First-principles data

With PET-OMAD-S (machine-learned potential), we obtain for YRu in P6_3/mmc, hexagonal a K_0 of 110 GPa.
Calculations on ZrHfCu in I4mm, tetragonal with PET-OMat-S (machine-learned potential) yield a K_0 of 106 GPa.
Calculations on Cr2Ru in P-3m1 with DFT-PBEsol (remark: doubtful) yield a K_0 of 239 GPa.
Calculations on TiPt2Al in P4/mmm with HISS yield a K_0 of 219 GPa.
With MACE-MPA-0 (machine-learned potential), we obtain for LaRuC2 in Cmcm, orthorhombic a K_0 of 175 GPa.
With Stillinger-Weber (force field), we obtain for ordered Cd0.5Hg0.5S0.25Se0.75 in R3m, rhombohedral a K_0 of 54 GPa.
With DFT-PBEsol, we obtain for RhGe4 in P3121 a K_0 of 112 GPa.
Calculations on CsZn4P3 in R-3m, rhombohedral with DFT-PBEsol yield a K_0 of 56 GPa.
Calculations on TaAl6 in C2/m, monoclinic with DFT-HSE06 yield a K_0 of 102 GPa.
With PET-OMat-S (machine-learned potential), we obtain for In2GaSbN4 in Amm2, orthorhombic a K_0 of 106 GPa.
Calculations on Fe4IrAl5 in P4/mmm with PET-OMat-S (machine-learned potential) yield a K_0 of 178 GPa.
With DFT-PBEsol, we obtain for D0a TaNi3 a K_0 of 247 GPa.
With DFT-PBEsol, we obtain for RbAlS2 in C2/c, monoclinic a K_0 of 18 GPa.
With DFT-PBEsol, we obtain for Ge3P4 in P-43m, cubic a K_0 of 60 GPa.
With MACE-MPA-0 (machine-learned potential), we obtain for ordered Mg0.25Zn0.75S0.5Se0.5 in Cmm2, orthorhombic a K_0 of 59 GPa.
Calculations on ordered TiBr2.5Cl0.5 in Amm2, orthorhombic with rVV10 yield a K_0 of 18 GPa.
With SevenNet-0 (machine-learned potential), we obtain for CaRuO4 in I4_1/a, tetragonal (remark: not the ground state) a K_0 of 78 GPa.
Calculations on Nb4MoSi3 in I4/mcm, tetragonal with SevenNet-l3i5 (machine-learned potential) yield a K_0 of 188 GPa.
Calculations on RbK2Cu3As2 in R-3m, rhombohedral with PET-MAD-S 1.6 (machine-learned potential) yield a K_0 of 28 GPa.
With MACE-MPA-0 (machine-learned potential), we obtain for cobalt trifluoride in Pm-3m, cubic a K_0 of 68 GPa.
With MACE-MPA-0 (machine-learned potential), we obtain for Ag12Sn2BiP in I4/mmm, tetragonal a K_0 of 71 GPa.
Calculations on ZnGa2SSe3 in P1, triclinic with PET-OMat-S+D3(BJ) (machine-learned potential) yield a K_0 of 44 GPa.
Calculations on Cd2B2SiO7 in P-42_1m, tetragonal with SevenNet-0 (machine-learned potential) yield a K_0 of 152 GPa.
Calculations on Ti2Cu7 in C2/m, monoclinic with EAM (force field) yield a K_0 of 108 GPa.